DFT results

bare α-Al2O3(0001), surface Al atom (bonded to 5 O; 1.5 Å below the adsorbate-free surface's top heavy atom) beside reacted CF2 (split into CF (on Al and O) and F (on Al)), coverage 0.73 per nm² / r2SCAN+rVV10 (remark: other products may be lower) / length of the shortest aluminum–oxygen bond 1.78 Å / largest bonded Al–O distance 1.90 Å